DFT results

Crystal	Functional	Remark	Result
single Rh adatom at an A-type step on Rh(111) with Zn in every other edge site	transition-state theory on RPBE with PBEsol's prefactor	the same calculation in r2SCAN+rVV10 missed its lab check on barriers; the added element's arrangement is assumed; the prefactor is assumed, and may be tenfold off	rate per path of descending the step by exchange (25 °C) 3.8e+08 s⁻¹; rate per path of descending the step by exchange (100 °C) 2.1e+09 s⁻¹; rate per path of descending the step by exchange (250 °C) 1.5e+10 s⁻¹; rate per path of descending the step by exchange (400 °C) 4.5e+10 s⁻¹
lone copper adatom at a B step on Cu(111) whose edge has tin in every second site	transition-state theory on RPBE with r2SCAN+rVV10's prefactor	the same calculation in r2SCAN+rVV10 missed its lab check on barriers; the adatom is metastable, as it's lower once it enters or rearranges the surface; the added element's arrangement is assumed; the prefactor is assumed, and may be tenfold off; only a scale, as the barrier is under 3 kT	rate per path of descending the step by exchange (100 °C) 1.3e+11 s⁻¹; rate per path of descending the step by exchange (250 °C) 2.9e+11 s⁻¹; rate per path of descending the step by exchange (400 °C) 4.4e+11 s⁻¹
a single Ir adatom at an A step (with a square microfacet), with Zn in every second site of its edge, of Ir(111)	transition-state theory on r2SCAN+rVV10	this method missed its lab check on barriers; the adatom is metastable, as it's lower once it enters or rearranges the surface; the added element's arrangement is assumed; the prefactor is assumed, and may be tenfold off; only a scale, as the barrier is under 3 kT	rate per path of descending the step by exchange (25 °C) 2.1e+11 s⁻¹; rate per path of descending the step by exchange (100 °C) 3.5e+11 s⁻¹; rate per path of descending the step by exchange (250 °C) 6.3e+11 s⁻¹; rate per path of descending the step by exchange (400 °C) 8.7e+11 s⁻¹
isolated Ru adatom at the A-type step (square microfacet) of Ru(0001), with every third edge site occupied by Ti	transition-state theory on r2SCAN+rVV10 with PBEsol's prefactor	this method missed its lab check on barriers; the adatom is metastable, as it's lower once it enters or rearranges the surface; the slab's magnetism may be an artefact; the added element's arrangement is assumed; the prefactor is assumed, and may be tenfold off	rate per path of descending the step by exchange (25 °C) 4.6e+07 s⁻¹; rate per path of descending the step by exchange (100 °C) 4.4e+08 s⁻¹; rate per path of descending the step by exchange (250 °C) 5.7e+09 s⁻¹; rate per path of descending the step by exchange (400 °C) 2.4e+10 s⁻¹